{"formula": "V4SiSe4S4", "sg": "F-43m, #216", "case": "(100) face, top layer 2 Se, then 2 S", "xc": "r2SCAN", "direction-averaged surface stress (tensile positive) [N/m]": 1.1}
{"formula": "La2ZnGa10 intermetallic", "sg": "I4/mmm, #139", "case": "(001) face, top layer a half-occupied layer of Zn, then 2 Ga", "xc": "r2SCAN", "direction-averaged surface stress (tensile positive) [N/m]": 3.8}
{"formula": "Ca2MnTa2O8", "sg": "C2/c", "case": "(001) surface, ending in half a plane of O over half a plane of O, half a plane of O and O", "xc": "r2SCAN+U", "direction-averaged surface stress (tensile positive) [N/m]": 2.0}
{"formula": "ZrCuGe2", "sg": "P4/nmm", "case": "(001) surface, ending in half a plane of Ge over Zr", "xc": "r2SCAN", "direction-averaged surface stress (tensile positive) [N/m]": 0.1}
{"formula": "diamond-cubic Ge", "sg": "Fd-3m", "case": "(110) surface, ending in Ge over Ge", "xc": "r2SCAN", "direction-averaged surface stress (tensile positive) [N/m]": 0.4}
{"formula": "Ca2Zn6Ga intermetallic", "sg": "P-3m1, #164", "case": "(0001) face, top layer a half-occupied layer of Ga, then Ca", "xc": "r2SCAN", "direction-averaged surface stress (tensile positive) [N/m]": -0.5}
{"formula": "Zr2SeS3", "sg": "C2/m, #12", "case": "(201) face, top layer S, then S, Zr, S and Zr", "xc": "r2SCAN+rVV10", "direction-averaged surface stress (tensile positive) [N/m]": 0.2}
{"formula": "ZnFeIrO6", "sg": "P-31c", "case": "(10-10) surface, ending in FeO2 (out of FeIrO4) over IrO2 (out of FeIrO4) and Zn2O4", "xc": "r2SCAN", "direction-averaged surface stress (tensile positive) [N/m]": -0.3}